Simulation summary

- ordered TaAs₀.₇₅P₀.₂₅ in C2: DFT-HSE06 (remark: doubtful: it includes the strain energy of another functional's geometry) mixing energy relative to TaAs and TaP in the I41md structure 12.26 meV per atom